First-principles data

YSi (yttrium monosilicide) in P2₁/m
functional: DFT (PBEsol)
density of electronic states g(E) within roughly 0.4 eV on either side of the Fermi level: 0.541 states/eV per atom
Voigt–Reuss–Hill shear modulus: 69.75 GPa
Hill Young's modulus EH: 168.5 GPa
polycrystalline Poisson's ratio ν (Hill average): 0.208
polycrystalline longitudinal sound velocity: 6.403 km/s
transverse sound velocity vt of the polycrystalline aggregate: 3.889 km/s

Rb₂Mn₃Se₄ in Ibam, neutral Mn vacancy (V_Mn) (site 1 of 2), supercell size: 36 atoms
functional: r2SCAN+rVV10
remark: not the ground state
net spin magnetization integrated over the cell: 53 Bohr magnetons
largest local spin magnetic moment μ_spin: 4.461 Bohr magnetons